HSE06 gives ZnGa2P4H4 (I-4) a formation energy from the elements of -0.3 eV atom⁻¹. r2SCAN+rVV10 predicts that As2S5 (Fdd2, No. 43) has a closest approach in energy of the next band to the lowest conduction band in the vicinity of the CBM of 0.09 eV, a smallest principal value of the conduction-band effective mass tensor of 0.47 m_0, a maximum directional electron effective mass of 2.48 m_0, an energy separation between the CBM and the opposite-spin conduction band edge of 0.00 eV, an energy separation to the next conduction band at the CBM of 0.45 eV and a smallest energy separation to the next band among states near the valence band maximum of 0.02 eV. HSE06 gives Y5Bi2InS12 (C2/c) a total magnetic moment per atom of 0.0 Bohr magnetons per atom. r2SCAN+U gives NaLaCo2O5 (P21/m) a formation energy from the elements of -2.1 eV atom⁻¹. r2SCAN predicts that LaInTi2Sb2O12 (P2/c, No. 13) has a total magnetic moment per atom of 0.0 Bohr magnetons per atom. r2SCAN+rVV10 predicts that a (211)-oriented surface of scandium carbide (Sc4C3) (I-43d, No. 220) (remark: may be polar) has a γ_surf of 2.2 J m⁻². PBE0 predicts that Lu7YInAl7O24 (P-1, No. 2) has a calculated electronic band gap of 7.8 eV. r2SCAN gives intermetallic Ni3Cu2Ga5 (P4/mmm, No. 123) a formation energy from the elements of -0.2 eV atom⁻¹. r2SCAN gives cesium palladium rhodium oxide (CsPd2Rh2O8) (C2/m, No. 12) a V/N of 12 Å³ per atom. HSE06 predicts that wurtz-kesterite Cu2ZnSiS4 has a calculated Eg^dir of 3.06 eV. In experiments on Cu2ZnSiS4 (wurtz-stannite, Pmn21), the smallest direct gap is 3.39 eV (single crystal, E perpendicular to c, extrapolated to 0 K, piezoreflectance). r2SCAN+rVV10 gives rubidium cadmium tin telluride (Rb2CdSnTe4) (I-42m, No. 121) a shear modulus of elasticity of 12 GPa and an E of 31 GPa. B3LYP predicts that calcium palladium tin oxide (Ca16PdSn15O48) (R3, No. 146) has a formation energy from the elements of -2.3 eV atom⁻¹. r2SCAN+U predicts that CsCu3Co4Ge2O12 (P321, No. 150) has a calculated electronic band gap of 2.3 eV. PBEsol gives lead zinc palladium fluoride (PbZn6Pd7F42) (R-3, No. 148) a total magnetic moment per atom of 0.0 Bohr magnetons per atom. r2SCAN predicts that Er3RhB4 (Pmmm) has a D_calc of 9.88 g/cm3, a formation energy with respect to competing phases of 77 meV per atom and a Fermi-level density of states of 0.26 per eV per atom. r2SCAN gives MnNiP (Pnma) a maximum local magnetic moment of 3.44 μ_B, a saturation magnetization of 0.00 T, an abs((N_↑ − N_↓)/(N_↑ + N_↓)) at EF of 0.00 % and an energy gain of the FM state over the most stable alternative spin configuration of -63 meV per magnetic atom. r2SCAN+rVV10 predicts that Cd7S6Cl2 (P-4m2, No. 115) has a D_calc of 4.56 g/cm3, a formation energy with respect to competing phases of 25 meV per atom and a cohesive energy per atom of 2.92 eV atom⁻¹. a learned potential, on slabs that it relaxed and DFT didn't gives intermetallic Li3Cu (Fm-3m, No. 225) (face: (1 0 0)) a mean surface energy γ of the equilibrium morphology (slabs relaxed by ML force field, not by DFT) of 0.67 J m⁻², an area fraction of the dominant facet family in the Wulff shape (MLIP-relaxed slabs, no DFT relaxation) of 36 %, a flatness of the equilibrium crystal shape from slabs relaxed with a machine-learning potential rather than DFT of 1, a Wulff shape elongation (MLIP-relaxed slabs, no DFT relaxation) of 1, an ECS sphericity from MLFF-relaxed slabs without DFT relaxation of 0.99 and an A({100})/A_total in the Wulff construction (slabs relaxed by MLIP only, not DFT) of 8 %. r2SCAN gives gallium sulfide (GaS) (R-3m, No. 166) a shear modulus of elasticity of 17 GPa and an E of 42 GPa. r2SCAN gives a (010)-oriented surface of intermetallic YCu6Au6 (Immm, No. 71) a γ_surf of 1.2 J m⁻². r2SCAN gives La2BC (Cmcm, No. 63) a D_calc of 5.77 g/cm3, a formation energy with respect to competing phases of 145 meV per atom, a cohesive energy per atom of 5.68 eV atom⁻¹ and a Fermi-level density of states of 0.50 per eV per atom. r2SCAN gives a (100)-oriented surface of SrSiN2 (P21/c, No. 14) (remark: on (100), next to N and Sr) a r2SCAN E_act for surface dissociation of H2 (gas-phase initial state) of 0.04 eV, a H2 dissociation barrier relative to the adsorbed molecule at the r2SCAN level of 0.13 eV, an energy of the H2 dissociation transition state with the r2SCAN functional of 0.04 eV and a dissociative chemisorption energy of H2 with fragments on neighbouring sites at the r²SCAN level of -0.27 eV. r2SCAN+rVV10 gives Ge40Sb7 (P31m, No. 157) a D_calc of 5.50 g/cm3, a formation energy with respect to competing phases of 65 meV per atom, a cohesive energy per atom of 3.81 eV atom⁻¹ and a Fermi-level density of states of 0.15 per eV per atom. r2SCAN predicts that titanium cobalt silicide (Ti8Co15Si8) (F-43m, No. 216) has a D_calc of 6.74 g/cm3, a formation energy with respect to competing phases of 16 meV per atom, a cohesive energy per atom of 5.38 eV atom⁻¹ and a Fermi-level density of states of 0.29 per eV per atom. PBE0 predicts that Ca2LaMg2Ge2O8(AsO4) (I41/acd, No. 142) has a V/N of 12 Å³ per atom. PBE0 predicts that Cs2TeO4 (Pnma) has a calculated electronic band gap of 5.7 eV. r2SCAN gives the (0001) surface of MnRu3 (P63/mmc) an E_vac − EF of 4.8 eV. r2SCAN predicts that a (100)-oriented surface of strontium nitride (Sr5N3) (C2/m, No. 12) (remark: on (100), C next to Sr, H to N and Sr) has a r2SCAN E_act for surface dissociation of CH4 (gas-phase initial state) of 0.37 eV and an energy of the CH4 dissociation transition state with the r2SCAN functional of 0.37 eV. r2SCAN+rVV10 predicts that Be2GaAlAs2Te2 (Pm, No. 6) has a formation energy from the elements of -0.5 eV atom⁻¹. r2SCAN+rVV10 predicts that NaZn3GaS5 (P213) has a shear modulus of elasticity of 30 GPa and an E of 76 GPa. r2SCAN gives manganese boride (Mn2B) (P-1, No. 2) a formation energy from the elements of -0.2 eV atom⁻¹. In the lab, Mn2B (tetragonal, I4/mcm) shows a formation enthalpy of -91.6 kJ/mol (298 K). r2SCAN predicts that titanium tantalum vanadium oxide (TiTaVO7) (P213, No. 198) has a total magnetic moment per atom of 0.0 Bohr magnetons per atom.